First-principles data

* InAlP2 (P-4m2) with C on 6.25% of the Al sites (6.8×10²⁰ cm⁻³), ordered alloy, periodic array of neutral dopants, at the undoped r2SCAN lattice, site symmetry m, no spin-orbit coupling: LAK on r2SCAN geometries (remark: not checked against measurements; another form is close in energy, and other methods may prefer it) calculated ⟨EIB⟩ − EV of the lowest minority-spin gap impurity band 1.57 eV, calculated bottom of the lowest in-gap impurity band (minority spin) above the VBM 1.47 eV, calculated upper band edge of the lowest minority-channel dopant band within the bandgap, referenced to the VBM 1.63 eV, occupied fraction of the lowest minority-spin defect band inside the band gap 0.0 %, C-projected weight of the lowest spin-minority gap impurity band 35 %, proportion of the lowest in-gap impurity band localised on the neighbours of C (minority spin) 18 %